{"compound": "rhombohedral LiAgCl₂", "space_group": "R3̄m", "system": "uniaxial [0001] strain of -1%", "method": "r²SCAN", "electron effective mass [m_e]": 0.41}